First-principles data

CsCl-type CsAu (space group Pm-3m)
functional: HSEsol
energy of formation: -0.17 eV per atom